Task: estimate the HSEsol result for Ni2O7Y2 (Fd-3m).
Answer: magnetization M 0.00 μB/atom

Task: estimate the HSE06+D3 result for Zn4Ga7O4N7HF (Pm).
Answer: magnetization M 0.00 μB/atom

Task: estimate the r²SCAN result for BCMoTa (Cmcm).
Answer: magnetization M 0.00 μB/atom

Q: What does r²SCAN give for N2TiZr (P4/mmm)?
A: The magnetization M is 0.00 μB/atom.

Task: estimate the r²SCAN result for Cd2CoO6Te (P21/c).
Answer: magnetization M 0.00 μB/atom

Q: What does PBEsol give for Ag2Au3C3Ti4 (P63/mmc)?
A: The magnetization M is 0.00 μB/atom.

Q: What does r²SCAN+D4 give for Al2CuHO4 (P21/m)?
A: The magnetization M is 0.00 μB/atom.

Q: What does r²SCAN give for GeNdSc (I4/mmm) (remark: 4f moments left out)?
A: The magnetization M is 0.33 μB/atom.

Task: estimate the r²SCAN result for CuGeKS3 (P2221).
Answer: magnetization M 0.00 μB/atom

Task: estimate the r²SCAN+rVV10 result for MgCd3Se4 (P-43m).
Answer: magnetization M 0.00 μB/atom

Q: What does r²SCAN give for As2Hf3Si3Te (Pnma)?
A: The magnetization M is 0.00 μB/atom.

Task: estimate the r²SCAN+rVV10 result for KNa2NbS4 (P-421c).
Answer: magnetization M 0.00 μB/atom

Task: estimate the r²SCAN result for Zn4VS5 (P1).
Answer: magnetization M 0.00 μB/atom

Q: What does r²SCAN give for In2Nb12O33Ti (Cmmm)?
A: The magnetization M is 0.00 μB/atom.

Q: What does r²SCAN give for FeTcTi2 (Fm-3m)?
A: The magnetization M is 0.12 μB/atom.

Q: What does r²SCAN+rVV10 give for CaNb2Se4 (Pbcm)?
A: The magnetization M is 0.00 μB/atom.

Task: estimate the r²SCAN result for Cd2O3 (P21/c).
Answer: magnetization M 0.00 μB/atom

Task: estimate the r²SCAN result for OSb2Sr4 (Pnma).
Answer: magnetization M 0.00 μB/atom

Task: estimate the r²SCAN+rVV10 result for Lu2Si2O7 (C2/m).
Answer: magnetization M 0.00 μB/atom

Task: estimate the r²SCAN result for Rb3Ti8O8N4 (P-3m1).
Answer: magnetization M 0.00 μB/atom

Q: What does OFR2 give for AsNiZr (P-6m2)?
A: The magnetization M is 0.00 μB/atom.

Task: estimate the r²SCANh result for Ca7NiO48Sr16TiW7 (P1).
Answer: magnetization M 0.03 μB/atom

Q: What does r²SCAN+rVV10 give for CsAlTe2 (I4/mcm)?
A: The magnetization M is 0.00 μB/atom.

Q: What does r²SCAN+rVV10 give for Ag3F2 (Im-3m)?
A: The magnetization M is 0.00 μB/atom.